DFT results

When an MFM capacitor at V = 0 (film: Pca21 Hf0.5Zr0.5O2 (111), both electrodes: Ru (0001)) (cation-ordered monodomain film of 6 cation layers, hcp Ru strained to the film lattice, sharp interfaces, P relative to cubic fluorite, top interface with 1/4 excess O per terminal cation, P toward the bottom electrode) is calculated with PBEsol on r2SCAN+rVV10 geometries (remark: the same calculation in HSE06 missed its lab check), the φBn at the interface where P points from the electrode into the film is 1.64 eV, the Φn (P pointing toward the interface) is 1.74 eV, the depth of the valence-band maximum below the electrode Fermi level (P away from the interface) is 2.36 eV and the hole injection barrier at the electrode to which the polarization points is 2.27 eV. We ran PBEsol at r2SCAN's lattice on interstitial nitrogen in 4H-CSi (polytype 4H, defect charge -1, local symmetry C1) and found that its N–C bond length at the defect is 1.427 angstrom. When an O atom (bonded to 2 In and 1 Ga; 3.45 Å from the defect) at an O vacancy (charge 0; the missing O was bonded to 3 In and 1 Ga; nearest metals In at 2.0 Å, Ga at 2.0 Å, In at 2.2 Å, In at 2.5 Å and Zn at 3.5 Å) in amorphous InGaZnO4 of low density (4.75 g/cm³) is calculated with LAK on r2SCAN geometries (remark: such values missed their lab check; a learned potential made the glass), the ¹⁷O quadrupolar coupling constant C_Q is 3.74 MHz. We ran RPBE on AlNi (Pm-3m, cubic) ((110) equi-biaxial tensile straining with free Poisson relaxation perpendicular to the plane) (remark: not checked against measurements) and found that its biaxial σ_ideal (true stress, first peak) is 16.7 GPa and its in-plane equibiaxial strain ΔL/L0 at the stress peak is 12 %.